Simulation summary

crystal & space group & case & theory & remark & formation energy [eV] \\
\hline
η2-AlCu & C2/m, No. 12 & neutral aluminum vacancy (next to 6 Al and 6 Cu), 30-atom host supercell, Cu-rich regime & LDA & doubtful: it includes the strain energy of another functional's geometry & 1.1 \\